Formula, Functional, Remark, "Formation energy when neutral (from graphite, H2 gas and α-S) [eV]"
freestanding GaS monolayer with one S atom replaced by CH, rev-vdW-DF2, not checked against measurements, 3.02